crystal	symmetry	system	functional	lowest optical phonon frequency at Γ (imaginary shown as negative) [cm-1]
CuMoNi	I4mm, No. 107	-	r²SCAN	161.8
O<sub>2</sub>Ru	P4<sub>2</sub>/mnm, No. 136	-1.5% biaxial strain in the (110) plane	GGA-PBEsol	159.0